First-principles data

crystal & space group & case & functional & remark & result \\
\hline
dried amorphous SiO2, with strained, exposed Si and 1.4 free OH per nm² & - & Hf atom (bonded to 2 H and 12 C) of intact adsorbed HfCp2Me2, coverage 0.69 per nm² & HSE06 ΔSCF on r²SCAN+rVV10 geometries & its lab check passed, but had no case like this; one small patch, and a learned potential made the glass; the surface is metastable, as it has a lower form; partly dissociated, with a bond stretched by over 18%; its calibration, in a metal, may not carry over; at best metastable, as a reacted form is lower; less sure for a transition metal in a compound & core-level Hf 4f7/2 binding energy (from the vacuum level of the adsorbate-free surface, calibrated to one measured line) 22.75 eV \\
gas-phase dissociative ionization e⁻ + AsH(NEt2)2 → As(NEt2)2 + H⁺ + 2 e⁻ & - & - & ωB97M-V//ωB97X-D3(BJ) & not checked against measurements & thermochemical threshold energy at 0 K 16.27 eV \\
4H-SiC & - & complex of an interstitial F atom and Si-site vanadium, 4H polytype, charge -1, spin 1/2, on the hexagonal site of Si, about Cs symmetry, nucleus: F with 2 Si at 1.87 to 1.88 Å and 1 V at 1.89 Å, part of the defect, 1.89 Å from the atom with the most spin & HSE & a mean over unlike nuclei or directions; in a test radical the isotropic part was over 25% off the all-electron value & principal ¹⁹F hyperfine value (smallest in size) -7.72 MHz; principal ¹⁹F hyperfine value (middle in size) 9.80 MHz; principal ¹⁹F hyperfine value (largest in size) -21.4 MHz; core-polarization part of the isotropic ¹⁹F hyperfine coupling 5.29 MHz \\
bond-breaking step BH$_{3}$* → BH$_{2}$* + H* on fluorine-precovered iridium (211), 14.6 F nm⁻² & - & 1.09 nm² cell & harmonic transition-state theory on optB88-vdW//rev-vdW-DF2 & the same calculation in rev-vdW-DF2 missed its lab check on clean surfaces' barriers; the layer rearranges into a higher form than its reference, and a lower one may exist; the layer has a lower arrangement that the search missed; the barrier may be far too high, as the path may not begin at the reactant's lowest pose; the saddle has no imaginary mode on a rigid slab; the saddle is mainly another motion than the bond's breaking & log10 of the forward rate constant in s⁻¹ (200 °C) 10.3; log10 of the forward rate constant in s⁻¹ (300 °C) 10.7; log10 of the forward rate constant in s⁻¹ (400 °C) 11.1 \\
2H-WS2 (P63/mmc) with Tc on 4.17% of the W sites (7.7×10²⁰ cm⁻³) & - & bulk layered crystal, periodic array of neutral dopants, at the undoped r2SCAN+rVV10 lattice, site symmetry mm2, no spin-orbit coupling & LAK on r²SCAN+rVV10 geometries & not checked against measurements; another form is close in energy, and other methods may prefer it & energy of the conduction valley at 0.25 of the way from K to H relative to the band edge (undoped host) 0.164 eV \\
diamond cubic Si & Fd-3m & Au on Si's site next to interstitial Cr, charge +1, spin 1, about C3v symmetry, nucleus: Si with 4 Si at 2.34 to 2.41 Å and 1 Cr at 2.50 Å, 2.5 Å from the atom with the most spin, mean of 3 alike & DD-PBE0 on HSE06 geometries & may be spin-contaminated; the isotropic part lacks core polarization & isotropic ²⁹Si hyperfine coupling a 19.3 MHz; axial ²⁹Si hyperfine coupling b (A∥ = a + 2b) 2.40 MHz \\
monoclinic HfO2 & P21/c & Nb on Hf's site next to Sc on Hf's site, in its lowest form at each charge & r²SCAN & not checked against measurements & transition level above valence band (0/-1) 3.38 eV; pressure coefficient of the transition level's height above the valence band (0/-1) 21 meV/GPa; pressure coefficient of the transition level's depth below the conduction band (0/-1) -16 meV/GPa \\
(100) surface of TiN, initially bare, with 5.6 hydrogen atoms added per square nanometer & - & recoil ejection of NH2 from the surface, kick along the outward normal to the group NH2 as a whole, which has 2 N-Ti bonds to the surface and whose N lies 0.71 Å below the highest atom, 0.71 nm² cell at 0 K & r²SCAN+rVV10 on r²SCAN geometries & not checked against measurements & frozen-atom removal energy (to take neutral NH2 far away with every atom frozen) 4.19 eV \\
a-In-Ga-O (cation ratio In:Ga = 2:1) & - & O atom (bonded to 1 In and 2 Ga; 2.79 Å from the defect) at interstitial H (charge -1; as a hydroxyl; nearest metals Ga at 2.4 Å, In at 2.7 Å, In at 2.8 Å, Ga at 2.8 Å and In at 3.0 Å) & r²SCAN & not checked against measurements; a learned potential made the glass; it may ionize in a larger cell; metals trap two of the electrons, and in HSE06 such forms are almost never as stable as charge +1; without the cell's charged background, about 0.2 eV higher per unit of positive charge; with the core hole its sign may differ & initial-state O 1s binding-energy shift (relative to its element's mean in the defect-free film) 0.09 eV; initial-state O 1s binding-energy shift (relative to the same atom without the defect) -0.56 eV \\
the reaction Rh(EtCp)(chd)* → Rh(chd)* + (EtCp)* on Rh(211) precovered with 7.9 O per nm² & - & 1.78 nm² cell, chd: 1,3-cyclohexadiene & harmonic transition-state theory on rev-vdW-DF2 & this method missed its lab check on clean surfaces' barriers; a lower path may have been missed; may be too fast, as any rise to the separated fragments isn't counted & log10 of the reaction probability per collision from the gas (300 °C, if the layer doesn't block it) -0.3 \\
a-In-Ga-O (cation ratio In:Ga = 1:5) & - & O atom (neighbours Ga at 1.83 Å (which has 4 O), Ga at 1.84 Å (4 O), In at 2.19 Å (6 O)), defect-free, quenched sample 6, 1 eV broadening, energy scale calibrated to ZnO's measured peak & r²SCAN with half a core hole & not checked against measurements; a learned potential made the glass & peak cross-section of the O K-edge absorption (1st of 2 peaks) 1.17 Mb; peak cross-section of the O K-edge absorption (2nd of 2 peaks) 0.43 Mb \\
α-Al$_{2}$O$_{3}$ & R-3c & complex of Al-site Zn and O-site C, charge +2, C1 symmetry & HSE06 at r²SCAN's lattice & - & mean distance from C to 2 O neighbours (for the defect's C) 1.414 Å \\
product complex of the gas-phase ligand exchange Ti(CH3CH(CH3)O)4 + Al(CH3)3 → Ti(CH3CH(CH3)O)3(CH3) + Al(CH3CH(CH3)O)(CH3)2 & - & singlet & PBE0-D3(BJ)//ωB97X-D3(BJ) & not checked against measurements & enthalpy at 298 K relative to the separated reactants -161.5 kJ/mol \\
bare Ru(0001) surface & - & surface Ru atom (bonded to 9 Ru, and to 2 C of the adsorbate; 0.1 Å above the adsorbate-free surface's top heavy atom) beside intact adsorbed 2,2,6,6-tetramethyl-3,5-heptanedione (enol), coverage 0.63 per nm² & r²SCAN ΔSCF on r²SCAN+rVV10 geometries & its lab check passed, but had no case like this & core-level Ru 3d5/2 binding energy (from the Fermi level, calibrated to one measured line) 279.68 eV; core-level Ru 3d5/2 binding-energy shift (relative to the substrate's own line) -0.32 eV; initial-state part of the Ru 3d5/2 shift (relative to the substrate's own line) -0.35 eV; final-state (screening) part of the Ru 3d5/2 shift (relative to the substrate's own line) 0.03 eV \\
Mg/Nb co-doped tetragonal Hf$_{0.5}$Zr$_{0.5}$O$_{2}$ (P42/nmc) with 6.25% Mg and 12.5% Nb on the cation sites & - & stress-free, one quasi-random Hf13Zr13Nb4Mg2O64 cell & r²SCAN+rVV10 & not checked against measurements; the tetragonal cell is distorted, and is tetragonal only on average & mean optical permittivity 5.01 \\
interstitial H in amorphous In2O3 (in cells of 150 atoms) & - & mean over samples & DD-PBE0 + transition-state theory with r²SCAN prefactors & a learned potential made the glass; the activation energy is too high, to judge by measurements on In-Ga-Zn oxides & log10 of the defect's diffusivity in cm²/s (at 100 °C, Fermi level at the conduction band minimum, with trapping at charge -1) -18.5; log10 of the defect's diffusivity in cm²/s (at 200 °C, Fermi level at the conduction band minimum, with trapping at charge -1) -14.9; log10 of the defect's diffusivity in cm²/s (at 300 °C, Fermi level at the conduction band minimum, with trapping at charge -1) -12.5; log10 of the defect's diffusivity in cm²/s (at 400 °C, Fermi level at the conduction band minimum, with trapping at charge -1) -10.9 \\